r2SCAN+rVV10 gives a top Al atom (originally bonded to 2 O and 2 F) carrying 3 I (the surface has 3 F fewer) on a-Al2O3 with an areal fluorine density of 7.2×10¹⁴ cm⁻² (1.11 nm² cell) (remark: a state may be metastable; one patch of a glass that a learned potential made; the surface is metastable, as it has a lower form) a net Bader charge on the Al atom of 2.32 e, a summed ligand Bader charge of -2.16 e, a Δz(Al), outward positive of 1.03 Å, a shortest aluminum–surface bond length of 1.84 Å and a number of surface atoms still bonded to the Al atom of 1.